Q: What does r²SCAN+rVV10 give for In2Zn3Se6 (P3m1)?
A: The Zn 3d orbital occupancy per atom is 10, the band center ε_3d − E_VBM of occupied Zn states is -7.07 eV, the In 5s orbital occupancy per atom is 1.0, the band center ε_5s − E_VBM of occupied In states is -7.22 eV, the In 5p orbital occupancy per atom is 1.6 and the Se 4p orbital occupancy per atom is 4.8.